Simulation summary

Formula; System; Functional; Remark; Isotropic ¹¹⁵In hyperfine coupling [MHz]; Principal ¹¹⁵In hyperfine value (smallest in size) [MHz]; Principal ¹¹⁵In hyperfine value (middle in size) [MHz]; Principal ¹¹⁵In hyperfine value (largest in size) [MHz]
low-density non-crystalline InGaZnO4 (mass density 5.24 g/cm³); "In atom (neighbours O at 2.05, 2.10, 2.13, 2.18 and 2.19 Å; nearest metal Zn at 2.99 Å; 4.66 Å from the defect) at an O vacancy holding one H (charge 0; as H on metal; the missing O was bonded to 2 In and 1 Ga; nearest metals Ga at 1.9 Å, In at 2.3 Å, In at 2.4 Å, In at 2.9 Å and Ga at 3.2 Å)"; r²SCAN; "not checked against measurements; a learned potential made the glass; this method's Ga and In couplings were 30 to 70% too small in two measured radicals; the isotropic part lacks core polarization; this form is never the stable one in HSE06"; 117; 115; 115; 120
In-Ga-Zn oxide (amorphous, 1:1:2 metal atomic ratio); "In atom (neighbours O at 2.10, 2.11, 2.12, 2.39 and 2.48 Å; nearest metal Ga at 2.92 Å; 2.01 Å from the defect) at an O vacancy with one H 4.0 Å away (charge 0; as H on metal; the missing O was bonded to 2 In and 2 Zn; the metals nearest to the vacant site are Ga at 1.8 Å, In at 2.0 Å, Zn at 2.1 Å, Zn at 2.8 Å and Zn at 3.3 Å)"; LAK on r2SCAN geometries; "not checked against measurements; a learned potential made the glass; the isotropic part lacks core polarization; this form is never the stable one in HSE06"; 572; 539; 543; 633
a-In-Ga-O (cation ratio In:Ga = 1:1); "In atom (neighbours O at 2.10, 2.13, 2.14, 2.15 and 2.25 Å; nearest metal In at 3.17 Å; 7.23 Å from the defect) at an O vacancy holding one H (charge 0; as H on metal; the missing O was bonded to 2 In and 1 Ga; nearest metals Ga at 2.0 Å, In at 2.0 Å, In at 2.1 Å, In at 3.7 Å and Ga at 3.7 Å)"; LAK on r2SCAN geometries; "not checked against measurements; a learned potential made the glass; it may ionize in a larger cell; the isotropic part lacks core polarization; this form is never the stable one in HSE06"; 88.0; 87.0; 88.0; 89.0
In-Ga-Zn oxide (amorphous, 2:3:1 metal atomic ratio); "In atom (neighbours O at 2.06, 2.14, 2.16, 2.18, 2.29 and 2.42 Å; nearest metal Ga at 3.08 Å; 3.84 Å from the defect) at an O vacancy holding one H (charge 0; as H on metal; the missing O was bonded to 2 In, 1 Ga and 1 Zn; nearest metals In at 2.0 Å, Zn at 2.2 Å, Ga at 2.4 Å, In at 2.9 Å and Ga at 3.5 Å)"; HSE06 on r2SCAN geometries; "not checked against measurements; a learned potential made the glass; it may ionize in a larger cell; this method's Ga and In couplings were 30 to 70% too small in two measured radicals; the isotropic part lacks core polarization; this form is never the stable one in HSE06"; 41.9; 38.1; 38.5; 48.9